DFT results

formula; case; method; remark; harmonic frequency [1/cm]; harmonic vibrational frequency upon H-to-D isotopic substitution [1/cm]
Q³ α-cristobalite SiO2(101) surface (4.9 SiOH nm⁻²); band of the O-H stretch of hydrogen-bonded OH bonded to Si (one mode per cell) at the reacting site before the step O-HfCl3* + MeOH → O-HfCl2(OMe)* + HCl (earlier: HfCl4 binds at O-H and loses Cl as HCl), simulation cell of 1.6 nm²; r²SCAN+rVV10; such values missed their lab check in r2SCAN+rVV10; 3634; 2647